First-principles data

[r2SCAN on r2SCAN+rVV10 geometries] substrate-free ZrO2 film 8 cation layers thick, cut parallel to the (201) plane of the antipolar Pbca crystal, 6 adsorbed H2O per face per 75 Å² surface unit cell, indices based on a 10.1 × 5.3 × 5.1 Å unit cell (remark: not checked against measurements): total energy referenced to the bulk monoclinic (P21/c) crystal and isolated H2O molecules at T = 0 K = 0.4 meV per cation, E(parent bulk) − E(monoclinic P21/c bulk) = 39.8 meV per cation
[r2SCAN on r2SCAN+rVV10 geometries] free-standing HfO2 slab (parent phase: tetragonal P42/nmc, orientation: (101), cation layers: 8), 4 adsorbed H2O per face per 45 Å² surface unit cell, indices based on a 3.6 × 3.6 × 5.2 Å unit cell (remark: not checked against measurements; it may have no barrier to the lower form; only metastable): total energy referenced to the bulk monoclinic (P21/c) crystal and isolated H2O molecules at T = 0 K = 92.2 meV per cation
[PBEsol on r2SCAN+rVV10 geometries] a free-standing (101) film of 8 cation layers cut from non-polar orthorhombic (Pbcn) Hf0.5Zr0.5O2, indexed on a 4.9 × 5.7 × 5.2 Å cell, Hf and Zr in alternate planes, with 2 H2O taken up on each face per 41 Å² cell (remark: not checked against measurements; it may have no barrier to the lower form; only metastable): total energy referenced to the bulk monoclinic (P21/c) crystal and isolated H2O molecules at T = 0 K = 222.7 meV per cation